DFT results

With r²SCAN, we obtain for Cr<sub>3</sub>CuSe<sub>5</sub> (Pna2<sub>1</sub>) (remark: the magnetic order is undecided) a maximum atomic magnetic moment μ<sub>max</sub> of 3.03 Bohr magnetons, a saturation magnetisation μ_0M_s of 0.59 T, a magnitude of the spin polarisation P at the Fermi energy of 99 % and an energetic preference for ferromagnetism over the lowest-lying alternative ordering of 0.5 meV per magnetic atom.